First-principles data

Q: What does r²SCAN with semicore states give for an O atom (bonded to 2 Ga and 1 Zn at 1.83 to 2.11 Å) in amorphous Ga-Zn oxide (Ga:Zn = 1:2) (defect-free, quenched sample 5) (remark: such values missed their lab check; a learned potential made the glass)?
A: The nuclear quadrupole coupling constant C_Q of ¹⁷O is 4.66 MHz.

Task: estimate the HISS result for an O vacancy with added H near the Al2O3/In-terminated InAs(001) interface (0.4 Å into the amorphous Al2O3 from interface 1, the upper cation-terminated (001) face of InAs against Al2O3) (remark: one site in one model; includes a wider rearrangement of the stack; not checked against measurements).
Answer: binding energy of H relative to a free H atom (positive if bound), charge state +1 before and after binding 2.80 eV

Q: What does optB86b-vdW on r²SCAN geometries give for K migration by the vacancy mechanism in RhAl (space group Pm-3m) (on Al's site, paired with a vacancy of Al, rich limits set by the pure elements or spontaneous vacancies, ignoring other compounds) (remark: the same calculation in r2SCAN missed its lab check; an upper bound; diffusion in real samples may be far faster)?
A: The diffusion activation energy at the equilibrium vacancy concentration under Rh-rich conditions is 1.86 eV and the diffusion activation energy at the equilibrium vacancy concentration under Al-rich conditions is 3.59 eV.

Task: estimate the r²SCAN+rVV10 on rev-vdW-DF2 geometries result for an ordered monolayer of the phosphonic acid C18H39O3P (R-PO(OH)2 → RPO3H* + ½ H2, R = octadecyl) on bare Co(0001) (3.17 molecules per nm², 1 per cell) (remark: not checked against measurements; uncertain by about 0.2 μB).
Answer: m_spin(coated FM slab) − m_spin(uncoated FM slab) 0.4 μB per molecule

Q: What does r²SCAN give for an O atom (bonded to 3 In and 1 Zn; 2.83 Å from the defect) at an O vacancy holding one H (charge +1; as H on metal; the missing O was bonded to 3 In; nearest metals In at 1.9 Å, In at 2.0 Å, In at 2.1 Å, Zn at 3.5 Å and In at 3.5 Å) in amorphous indium zinc oxide with an atomic In:Zn ratio of 5:1 (remark: such values missed their lab check; a learned potential made the glass)?
A: The nuclear quadrupole coupling constant C_Q of ¹⁷O is 2.64 MHz and the quadrupolar asymmetry parameter ηQ is 0.38.

Task: estimate the ωB97X-D3(BJ) result for the activated complex through which SnHCl and SiH4 exchange ligands in the gas phase to form SnH2 and SiH3Cl (singlet PES).
Answer: imaginary-mode wavenumber (magnitude) 343 cm⁻¹, Sn–Si distance for the extra bond between the two reactants 3.19 Å, MBO of the extra Sn–Si bond between the two reactants 0.20 and Σq_Hirshfeld (atoms of reactant 1) 0.04 e

Q: What does r²SCAN on r²SCAN+rVV10 geometries give for a free-standing (110) film of 6 cation layers cut from rutile (P42/mnm) TiO2 (2×1 cell, bare, doped with 2 In for Ti and 1 O vacancy per 38 Å² cell, dopants in the second cation layer) (remark: not checked against measurements)?
A: The solution energy (taking up bixbyite In2O3 and giving off rutile TiO2) is 1.179 eV per In and the Δ(E_vac,near − E_vac,far) on doping (faces near to and far from the dopants) is -0.34 eV.

Task: estimate the HSE06 result for the F–O complex (F_O–O_N) in sinoite (disilicon dinitride oxide) (charge +1, spin 1/2, about C1 symmetry, nucleus: F with 1 Si at 1.66 Å, part of the defect, 2.15 Å from the atom with the most spin) (remark: this charge is never the stable one; in a test radical the isotropic part was over 25% off the all-electron value).
Answer: isotropic ¹⁹F hyperfine coupling constant 970 MHz and ¹⁹F dipolar hyperfine coupling T (A∥ = A_iso + 2T) 141 MHz

Q: What does DD-PBE0 on HSE06 geometries give for the C–Mg complex (C_Si–Mg_Si) in β-silicon nitride (charge -1, spin 1/2, about C1 symmetry, nucleus: Si with 4 N at 1.68 to 1.75 Å, 3.25 Å from the atom with the most spin)?
A: The spin density integrated over the atom's Voronoi cell is 0.003 electrons.

Task: estimate the PBEsol result for W substituting for Ni at the Σ5 (310)[001] symmetric tilt grain boundary in fluorite NiSi2 (one solute atom per 0.92 nm²) (remark: not checked against measurements; may depend strongly on the coverage; the fracture surfaces are metastable; the cut leaves faces that lie above the crystal's plain ones).
Answer: Rice-Wang strengthening energy per solute atom (positive = strengthening, negative = embrittling), solute left at its as-cleaved site 0.45 eV

Q: What does RPBE//r²SCAN+rVV10 give for the reaction CoCp2 → Co(C5H5)* + C5H5* (dissociative adsorption) on adsorbate-free TiN(100) (lateral cell area of 1.16 nm²) (remark: r2SCAN+rVV10 missed its lab check on barriers; its electronic state is in doubt)?
A: The activation barrier, largest rise from a minimum to a saddle is 1.12 eV, the transition-state energy relative to the separated reactants is 1.40 eV, the back-reaction barrier (largest minimum-to-saddle climb) is 1.30 eV and the overall barrier height, largest energy difference between any state and a later, higher one is 1.40 eV.

Q: What does rev-vdW-DF2 give for the reaction Al(dmap)I* → AlI* + dmap* on Al/Cu-terminated θ-CuAl2(101) (dmap: 1-dimethylamino-2-propoxide) (remark: this method missed its lab check)?
A: The reaction barrier measured from the adsorbed reactant is 1.46 eV.

Q: What does RPBE ΔSCF on r²SCAN+rVV10 geometries give for a C atom (in C8H13Pt; bonded to H, 2 C and Pt; one of 4 alike) of the adsorbed product of the step Pt(MeCp)Me3 → Pt(MeCp)Me2* + Me* on bare Cu(111) (coverage 1.14 per nm²) (remark: not checked against measurements; the product may have lower forms; the hole is probably overscreened in this small cell; a charge-transfer final state, so the main line may lie higher)?
A: The core-level C 1s binding-energy shift (relative to C bonded to H, 2 C and Pt in gaseous Pt(MeCp)Me3, C-C 1.43 Å, C-Pt 2.33 Å, after adding the adsorbate-free surface's work function) is -0.80 eV.

Q: What does rev-vdW-DF2 give for the reaction Al(C2H5)3* → Al(C2H5)2* + C2H5* on Al-terminated γ-TiAl(110) precovered with 7.3 Br per nm² (lateral cell area: 1.37 nm²) (remark: this method missed its lab check on clean surfaces' barriers; the surface itself rearranges; the layer has a lower arrangement that the search missed; the saddle has no imaginary mode on a rigid slab; may include a further rebuilding of the surface; the saddle is mainly another motion than the bond's breaking)?
A: The reaction barrier measured from the adsorbed reactant is 0.40 eV.

Task: estimate the r²SCAN result for boron trapped by the ruthenium vacancy in RuO2 (ruthenium dioxide) (space group P42/mnm, no. 136) (B adjacent to 3 O, counting the cost of creating the vacancy, α-rhombohedral boron as B source, pure Ru as sink for the removed atom) (remark: not checked against measurements; run without spin, though r2SCAN would give the crystal moments).
Answer: heat of solution without zero-point correction -1.12 eV

Q: What does r²SCAN molecular dynamics give for a recoiling As atom in InGaAs2 (CuAu-ordered zinc blende structure, bonded to 2 Ga and 2 In, 144-atom cell at 0 K, kicked along [0.53 -1 -0.79], 57° from pointing at a bonded neighbour, on a line that passes 1.5 Å from the In atom 4.7 Å ahead) (remark: not checked against measurements)?
A: The stored defect energy after relaxation (11.9 eV PKA) is 6.18 eV.

Q: What does r²SCAN give for the vacancy–H complex (V_O–H_i) in theta-alumina (charge +1, at a 3-fold site of O, Cs symmetry, local vibrational mode: the only one, mainly a stretch of Al-H) (remark: the H fills the vacancy)?
A: The harmonic frequency shift on replacing the defect's hydrogen with deuterium is -432.3 cm⁻¹ and the harmonic H/D frequency ratio with the defect's H replaced by D is 1.390.

Task: estimate the HSE06 result for oxygen vacancy near the a-Y2O3/a-SiO2 interface (at a depth of 0.7 Å in amorphous Y2O3 from interface 1, with 1 Si and 3 Y nearest neighbors) (remark: one site in one model).
Answer: total spin moment in charge state 0 0.00 μB and min. Si-Y distance across vacancy (charge state 0) 2.88 Å

Q: What does r²SCAN+rVV10//rev-vdW-DF2 give for MeCp adsorbed on Ir(100) (remark: the same calculation in rev-vdW-DF2 missed its lab check)?
A: The reaction energy of formation from gaseous CH4 and gaseous H2 is 3.74 eV.

Task: estimate the DD-PBE0 on HSE06 geometries result for a vanadium-for-Si substitution paired with a vacancy on the Si sublattice in 4H-silicon carbide (4H polytype, charge -2, spin 1/2, on the hexagonal site of Si and the quasi-cubic site of Si, about C1 symmetry, nucleus: Si with 4 C at 1.83 to 1.91 Å, 1.83 Å from the atom with the most spin, the higher in isotropic coupling's size of 2 such) (remark: the ground state is unsure).
Answer: spin density integrated over the atom's Voronoi cell 0.011 electrons

Task: estimate the r²SCAN+rVV10 result for the reaction HF(g) → HF(surface, split or whole) on HF-covered rutile GeO2(110) (2.8 HF/nm², initially bare) (A = 1.07 nm² per surface cell) (remark: not checked against measurements; sensitive to the slab's thickness).
Answer: average reaction energy from zero to this coverage -1.90 eV and mean energy of reaction for raising the coverage from 1.9 per nm² to this value -1.82 eV

Q: What does PBEsol (partly with r²SCAN force constants) + T-matrix and Boltzmann transport give for a Hf-for-Ga substitution (Hf_Ga) in GaSb (gallium antimonide) (+1 charge state, 1 × 10²⁰ defects per cm³, excluding phonon scattering by free carriers) (remark: the same calculation in r2SCAN missed its lab check on dopants that give free carriers; the defect's scattering is probably a little low; the host's gap nearly or wholly closes in this functional)?
A: The lattice thermal conductivity at 300 K with a boundary scattering length of 20 nm is 2.87 W m-1 K-1, the lattice thermal conductivity at 300 K with a boundary scattering length of 100 nm is 4.93 W m-1 K-1 and the lattice thermal conductivity at 300 K with a boundary scattering length of 1000 nm is 7.66 W m-1 K-1.

Q: What does RPBE + harmonic transition-state theory on rescaled r²SCAN geometries and vibrations give for diffusion of interstitial B in NbC (niobium carbide) (space group Fm-3m, no. 225) (exposed to B2H6 and H2 at 1 bar each, extrapolated from infinite dilution, ignoring compound formation) (remark: not checked against measurements; the defect's cell may have distorted, which slightly raises its energy)?
A: The log10 P (permeability in atoms/m/s, T = 100 °C) is -31.2, the log10 P (permeability in atoms/m/s, T = 400 °C) is -5.0 and the log10 P (permeability in atoms/m/s, T = 800 °C) is 7.3.

Q: What does harmonic transition-state theory on RPBE//rev-vdW-DF2 give for the reaction Ru(CH2CHCH2)2(cod)* → Ru(CH2CHCH2)(cod)* + CH2CHCH2* on Ru(0001) precovered with 10.1 H per nm² (1.59 nm² cell, cod: 1,5-cyclooctadiene) (remark: the search may have missed a lower arrangement of the layer; any barrier to entering the layer is left out; may be too fast, as any rise to the separated fragments isn't counted)?
A: The log10 of the reactive uptake coefficient at 300 °C, excluding site blocking by the layer is -13.9.